DFT results

* Ti$_3$B$_2$N$_2$ (space group R$\bar{3}$m, no. 166): PBE theoretical density 5.01 g/cm^3, energy relative to competing phases 31 meV atom⁻¹, cohesion energy 6.96 eV atom⁻¹, density of states at the Fermi level 0.25 per eV per atom
* Ca2PtPb (space group P4/mmm): LDA theoretical density 8.56 g/cm^3, density of states at the Fermi level 0.35 per eV per atom
* LiMnSb (space group P4/nmm, no. 129): r2SCAN theoretical density 4.51 g/cm^3, energy relative to competing phases -57 meV atom⁻¹, cohesion energy 2.95 eV atom⁻¹
* KGa2H2Te (space group Cm): r2SCAN theoretical density 3.51 g/cm^3, energy relative to competing phases 59 meV atom⁻¹, cohesion energy 2.61 eV atom⁻¹